With rev-vdW-DF2//r2SCAN+rVV10, we obtain for the reaction In-O-H* + SiCl4 → In-O-SiCl3* + HCl (next cycle's ligand exchange; following O-H* + InMe3 → O-InMe2* + CH4 and then O-InMe2* + H2O → O-InMe(OH)* + CH4 and then O-InMe(OH)* + H2O → O-In(OH)2* + CH4; the grafted In is bonded to one O and one OH of the surface) on hydroxylated α-cristobalite SiO₂(101) (single silanols, 4.9 OH/nm²) (1.63 nm² supercell) (remark: not checked against measurements; the starting surface has a lower form) a ΔE_ads of the pre-reaction complex (negative when bound) of -0.45 eV and an energy of the separated products relative to the separated reactants for the best site identified of -0.57 eV.

With rev-vdW-DF2//r2SCAN+rVV10, we obtain for the etch step (*Ge)SiBr3 + HCl(g) → *GeH + SiBr3Cl(g) (HCl breaking the last Si-Ge back bond) on H-covered Ge(111) with one adatom bound to each topmost Ge (1.25 nm² surface cell) (remark: not checked against measurements) a ΔE_ads prior to reaction (< 0 when bound) of -0.20 eV, a reaction energy ΔEr (free reactants → free products) of -0.08 eV, a ΔE (separated reactants → adsorbed products) of -0.43 eV and a desorption energy of the gas-phase product of 0.34 eV.

Calculations on the reaction NH3(g) → NH2* + H* (dissociative adsorption; NH2 goes to the Al atom and H to the N atom) at two top atoms that face each other across a trough (bare Al and bare N) on clean AlN (101̄0) (1.23 nm² surface cell) with RPBE//r2SCAN+rVV10 (remark: not checked against measurements) yield an adsorption energy of the reactant before it reacts (negative values mean binding) of -1.37 eV and a reaction energy from separated reactants to product of -1.51 eV.

Calculations on the reaction Si2H6(g) → SiH3* + SiH3* (dissociative adsorption) at two atoms of one trimer (bare As and bare As) on clean (2×2)-reconstructed GaAs(111)B surface (1.66 nm² surface cell) with RPBE//r2SCAN+rVV10 (remark: not checked against measurements) yield an adsorption energy of the reactant before it reacts (negative values mean binding) of 0.36 eV and a reaction energy from separated reactants to product of 0.54 eV.

With r2SCAN+rVV10, we obtain for the etch step (*Si)GeF3 + F2(g) → *SiF + GeF4(g) (F2 breaking the last Ge-Si back bond; once the site has reacted with 2 F2; Ge in place of the reacting Si atom) on mono-F-terminated Si(100)-(2×1) (one F bonded to each dimer atom) (1.18 nm² surface cell) (remark: not checked against measurements) a ΔE_ads before reaction (negative if bound) of -0.17 eV.

Calculations on the etch step CH3Cl(g) → CH3 (on 1 O) + Cl (on 1 Al), with the surface's O-Al and O-Al formed, and O-Al parted (CH3Cl breaking its C-Cl bond) on Al₂O₃ (amorphous, clean surface) (1.11 nm² surface cell) with HSE06-D3(BJ)//r2SCAN+rVV10 (remark: not checked against measurements; one patch of a glass that a learned potential made) yield a ΔE_ads prior to reaction (< 0 when bound) of -0.83 eV and a product energy relative to the separated reactants of -1.63 eV.

Calculations on the reaction N-H* + GeH4 → N-GeH3* + H2 (first ligand exchange) on β-Si₃N₄(0001) with NH₂ at 6.0 × 10¹⁴ cm⁻² and NH at 6.0 × 10¹⁴ cm⁻² (1.50 nm² supercell) with HSE06-D3(BJ)//r2SCAN+rVV10 (remark: not checked against measurements) yield a ΔE_ads of the pre-reaction complex (negative when bound) of -0.29 eV, a reaction energy after byproduct desorption, relative to the separated reactants of -0.04 eV, an energy of the adsorbed products relative to the separated reactants, prior to desorption of -0.12 eV and a desorption energy E_des of the gaseous product of 0.08 eV.

With r2SCAN+rVV10, we obtain for the reaction OH* + EtOH → OEt* + H2O (surface group's replacement) on hydroxylated wurtzite ZnO(0001), with 5.6 bridging OH per nm² (1.08 nm² cell) (remark: not checked against measurements; a more strongly bound state lies off this path; the polar slab has an unscreened field) an adsorption energy of the reactant before it reacts (negative values mean binding) of -1.07 eV.

Calculations on the etch step SF6(g) → F (on 1 Ti) + SF5 (on 1 O) (SF6 breaking its S-F bond) on bare rutile TiO2(110) (1.15 nm² cell) with rev-vdW-DF2//r2SCAN+rVV10 (remark: not checked against measurements; sensitive to the slab's thickness) yield a ΔE_ads before reaction (negative if bound) of -0.31 eV and a reaction energy relative to the separated reactants of -1.39 eV.

With HSE06-D3(BJ)//r2SCAN+rVV10 with a ωB97M-V cluster correction, we obtain for the etch step H(g) → H (on the site's own Ge), with the surface's Ge-Si and Ge-Cl parted, and Si-Cl formed (the first reaction of H• near the Ge-Si back bond of (*Si)GeCl3; once the site has reacted with 2 Cl2) on Si₀.₅Ge₀.₅(100)-(2×1), with one Cl on each dimer atom (Ge site with initial d(Ge–Cl) = 2.17, 2.17, 2.17 Å and d(Ge–Si) = 2.52 Å, 1.22 nm² supercell) (remark: not checked against measurements; includes the strain of a crowded layer; one random arrangement of the alloy) a ΔE_ads before reaction (negative if bound) of 0.04 eV.